Computed values

Mo₃SiGe₅ in C2, #5 by DFT (r2SCAN) => mean distance from Si to its 10 nearest neighbours 2.693 Å, mean distance from Ge to its 10 nearest neighbours 2.708 Å